(101)-oriented alpha-cristobalite SiO$_{2}$ with 4.9 Q3 Si-OH surface sites per nm², band of the bend of OH bonded to Si (mixed with the Si-O stretch of OH bonded to Si; motion of the slab's own bonds; the lower in wavenumber of 2 such; 4 modes per cell) at the reacting site after the step O-MoOCl3* + H2O → O-MoOCl2(OH)* + HCl (earlier: MoOCl4 binds at O-H and loses Cl as HCl), simulation cell of 1.6 nm² / r2SCAN+rVV10 (remark: not checked against measurements; the product may have lower forms) / I$_{IR}$ per cell (E ⊥ surface) 61 km/mol